DFT results

LaPt2As2 (I4/mmm) by r2SCAN → mean atoms-in-molecules (AIM) basin volume for La 21.6 Å^3, mean atoms-in-molecules (AIM) basin volume for Pt 22.0 Å^3, mean atoms-in-molecules (AIM) basin volume for As 17.8 Å^3
Ga$_6$Zr$_{10}$N (P$\bar{3}$1m) by r2SCAN → mean atoms-in-molecules (AIM) basin volume for Zr 16.5 Å^3, mean atoms-in-molecules (AIM) basin volume for Ga 24.1 Å^3, mean atoms-in-molecules (AIM) basin volume for N 13.0 Å^3
Ti3Ni3Rh (P63/m) by r2SCAN → mean atoms-in-molecules (AIM) basin volume for Ti 10.0 Å^3, mean atoms-in-molecules (AIM) basin volume for Ni 13.5 Å^3, mean atoms-in-molecules (AIM) basin volume for Rh 22.3 Å^3
SrBaGeO$_4$ (P2$_1$2$_1$2$_1$) by r2SCAN → mean atoms-in-molecules (AIM) basin volume for Ba 23.8 Å^3, mean atoms-in-molecules (AIM) basin volume for Sr 16.4 Å^3, mean atoms-in-molecules (AIM) basin volume for Ge 7.6 Å^3, mean atoms-in-molecules (AIM) basin volume for O 15.5 Å^3
TmHI2 (R3m) by r²SCAN+rVV10 → mean atoms-in-molecules (AIM) basin volume for Tm 14.6 Å^3, mean atoms-in-molecules (AIM) basin volume for H 7.9 Å^3, mean atoms-in-molecules (AIM) basin volume for I 39.9 Å^3
C22H26F4I2N4O2 (P-1) by r²SCAN+rVV10 → mean atoms-in-molecules (AIM) basin volume for C 8.4 Å^3, mean atoms-in-molecules (AIM) basin volume for H 6.1 Å^3, mean atoms-in-molecules (AIM) basin volume for O 16.8 Å^3, mean atoms-in-molecules (AIM) basin volume for N 14.5 Å^3, mean atoms-in-molecules (AIM) basin volume for I 45.0 Å^3, mean atoms-in-molecules (AIM) basin volume for F 14.9 Å^3
Cr$_2$NbV$_3$P$_6$O$_{24}$ (P1) by r²SCAN+U → mean atoms-in-molecules (AIM) basin volume for Cr 12.2 Å^3, mean atoms-in-molecules (AIM) basin volume for Nb 9.0 Å^3, mean atoms-in-molecules (AIM) basin volume for V 7.9 Å^3, mean atoms-in-molecules (AIM) basin volume for P 2.8 Å^3, mean atoms-in-molecules (AIM) basin volume for O 15.4 Å^3
C7H12CuN5S3 (P21/m) by r²SCAN+rVV10 → mean atoms-in-molecules (AIM) basin volume for Cu 16.7 Å^3, mean atoms-in-molecules (AIM) basin volume for C 8.0 Å^3, mean atoms-in-molecules (AIM) basin volume for N 14.5 Å^3, mean atoms-in-molecules (AIM) basin volume for H 4.9 Å^3, mean atoms-in-molecules (AIM) basin volume for S 28.1 Å^3
MoCoRa$_2$O$_6$ (Fm$\bar{3}$m) by r²SCAN+U → mean atoms-in-molecules (AIM) basin volume for Ra 23.4 Å^3, mean atoms-in-molecules (AIM) basin volume for Co 9.6 Å^3, mean atoms-in-molecules (AIM) basin volume for Mo 8.4 Å^3, mean atoms-in-molecules (AIM) basin volume for O 12.4 Å^3
IrRh$_3$Nb$_{12}$ (Pmmm) by r2SCAN → mean atoms-in-molecules (AIM) basin volume for Nb 15.4 Å^3, mean atoms-in-molecules (AIM) basin volume for Rh 21.4 Å^3, mean atoms-in-molecules (AIM) basin volume for Ir 23.8 Å^3
TbLaNBr$_3$ (C2/m) by r²SCAN+rVV10 → mean atoms-in-molecules (AIM) basin volume for La 20.9 Å^3, mean atoms-in-molecules (AIM) basin volume for Tb 16.4 Å^3, mean atoms-in-molecules (AIM) basin volume for N 17.8 Å^3, mean atoms-in-molecules (AIM) basin volume for Br 35.9 Å^3
IrRhV (Cmcm) by r2SCAN → mean atoms-in-molecules (AIM) basin volume for V 9.0 Å^3, mean atoms-in-molecules (AIM) basin volume for Rh 14.4 Å^3, mean atoms-in-molecules (AIM) basin volume for Ir 17.5 Å^3
ZnCa (Cmcm) by r2SCAN → mean atoms-in-molecules (AIM) basin volume for Ca 16.9 Å^3, mean atoms-in-molecules (AIM) basin volume for Zn 35.4 Å^3
Au$_3$Mn (P4/mmm) by r2SCAN → mean atoms-in-molecules (AIM) basin volume for Mn 11.0 Å^3, mean atoms-in-molecules (AIM) basin volume for Au 19.1 Å^3
ZnPd$_9$Sb$_2$ (P4/mmm) by r2SCAN → mean atoms-in-molecules (AIM) basin volume for Pd 15.8 Å^3, mean atoms-in-molecules (AIM) basin volume for Zn 11.7 Å^3, mean atoms-in-molecules (AIM) basin volume for Sb 16.8 Å^3
Pd$_{12}$La$_4$As (Im$\bar{3}$m) by r2SCAN → mean atoms-in-molecules (AIM) basin volume for La 19.2 Å^3, mean atoms-in-molecules (AIM) basin volume for Pd 18.8 Å^3, mean atoms-in-molecules (AIM) basin volume for As 17.1 Å^3
Ag$_2$RbPSe$_3$S (Cm) by r²SCAN+rVV10 → mean atoms-in-molecules (AIM) basin volume for Rb 25.1 Å^3, mean atoms-in-molecules (AIM) basin volume for Ag 23.0 Å^3, mean atoms-in-molecules (AIM) basin volume for P 13.8 Å^3, mean atoms-in-molecules (AIM) basin volume for Se 29.6 Å^3, mean atoms-in-molecules (AIM) basin volume for S 26.1 Å^3
AuCu$_2$Pt$_5$ (Pbam) by r2SCAN → mean atoms-in-molecules (AIM) basin volume for Pt 16.2 Å^3, mean atoms-in-molecules (AIM) basin volume for Cu 10.1 Å^3, mean atoms-in-molecules (AIM) basin volume for Au 16.3 Å^3
Pd$_4$Ca$_2$Ge$_3$Sb (P$\bar{4}$m2) by r2SCAN → mean atoms-in-molecules (AIM) basin volume for Ca 14.3 Å^3, mean atoms-in-molecules (AIM) basin volume for Pd 21.9 Å^3, mean atoms-in-molecules (AIM) basin volume for Ge 19.2 Å^3, mean atoms-in-molecules (AIM) basin volume for Sb 24.1 Å^3
InMnLaSe$_3$ (Cmcm) by r²SCAN+rVV10 → mean atoms-in-molecules (AIM) basin volume for La 22.0 Å^3, mean atoms-in-molecules (AIM) basin volume for Mn 14.2 Å^3, mean atoms-in-molecules (AIM) basin volume for In 30.1 Å^3, mean atoms-in-molecules (AIM) basin volume for Se 35.6 Å^3
SrRh4Ge6 (I-42m) by r2SCAN → mean atoms-in-molecules (AIM) basin volume for Sr 16.9 Å^3, mean atoms-in-molecules (AIM) basin volume for Rh 18.1 Å^3, mean atoms-in-molecules (AIM) basin volume for Ge 17.9 Å^3
PuAg$_2$Rb$_2$Te$_4$ (C2/m) by r²SCAN+rVV10 → mean atoms-in-molecules (AIM) basin volume for Rb 28.8 Å^3, mean atoms-in-molecules (AIM) basin volume for Ag 22.1 Å^3, mean atoms-in-molecules (AIM) basin volume for Pu 22.1 Å^3, mean atoms-in-molecules (AIM) basin volume for Te 43.3 Å^3
RhPdGeO$_6$ (P4$_2$nm) by r2SCAN → mean atoms-in-molecules (AIM) basin volume for Pd 10.7 Å^3, mean atoms-in-molecules (AIM) basin volume for Rh 10.6 Å^3, mean atoms-in-molecules (AIM) basin volume for Ge 6.2 Å^3, mean atoms-in-molecules (AIM) basin volume for O 10.6 Å^3
ZnLa$_2$Ge$_3$ (Fmmm) by r2SCAN → mean atoms-in-molecules (AIM) basin volume for La 23.7 Å^3, mean atoms-in-molecules (AIM) basin volume for Zn 18.6 Å^3, mean atoms-in-molecules (AIM) basin volume for Ge 24.3 Å^3